First-principles data

Task: estimate the HSE result for Li2Sc2Pd2PbSn (P-4m2).
Answer: theoretical band gap 0.5 eV

Task: estimate the HSE result for K3Ag2F7 (Ccce).
Answer: theoretical band gap 0.0 eV

Q: What does HSE give for Cs2Sr(CO3)2 (R-3m)?
A: The theoretical band gap is 6.1 eV.

Task: estimate the HSE result for LiMg3(PO4)(P2O7) (Pnma).
Answer: theoretical band gap 7.5 eV

Task: estimate the HSE result for Co2(OH)3Cl (C2/m).
Answer: theoretical band gap 4.3 eV

Q: What does r²SCAN give for Ba5In9 (Cmcm)?
A: The theoretical band gap is 0.0 eV.

Q: What does HSE give for FrMgAlF6 (Imma)?
A: The theoretical band gap is 9.0 eV.

Task: estimate the HSE result for Rb2NaPu3O12 (R-3m).
Answer: theoretical band gap 2.5 eV